Calculated properties

DFT-PBE predicts that KLiPt3Ga4 (P4/mmm) has an enthalpy of formation of -0.53 eV atom⁻¹.

DFT-HSE06 predicts that trigonal ScGaS3 (#164) has a calculated E_g of 1.86 eV.

Quantum ESPRESSO (PBE, equivalent core) gives a dimer-reconstructed surface with F–Si–Si(O)–H units, strained by +1 percent a shift in 2p binding energy of the Si atom on the right of 0.51 eV.

Our DFT code (PBE) predicts that −2% strained Pd(111) at 180 °C has a d-band center of -1.89 eV, a minimum energy change for swapping with a second-layer atom of 0.00 eV, a metal–CO stretching wavenumber at the top site of 456 cm-1 and a wavenumber of the C–O stretching vibration of CO adsorbed atop of 2062 cm-1.

DFT-PBEsol gives 1 µm of In2AsP, doped to 2e15 cm⁻³ an energy above the parent binary compounds of 5.9 meV/atom.

VASP (PBE) gives the TiN/HfO2 (2.4 nm)/SiO2 (0.5 nm) stack with 1 Al and 2 Zr in the cap plane, 3 vacancies in the oxygen plane, 4 vacancies in the contact plane and 3 O in the second plane a threshold voltage (Vt) of -0.343 V, a log₁₀ of the gate current density J_g of -2.43 A/cm², a channel sheet charge density of 18.3 10¹²/cm² and an EWF of 3.86 eV.

DFT-r2SCAN predicts that the (001) facet of tetragonal RaAl2Ge2 (#139) has a work function of 1.25 eV.

DFT-r2SCAN predicts that YRhP (P213) has a calculated E_g of 0.00 eV.